DFT results

Formula  Space group  System  Method  Strain normal to the (001) plane [%]
tetragonal Pd$_3$As  I-4, No. 82  -1% equibiaxial strain in (001)  DFT-r2SCAN  1.504
In3Al2P5  I-4m2  -2% biaxial strain in the (001) plane  DFT-PBEsol  2.183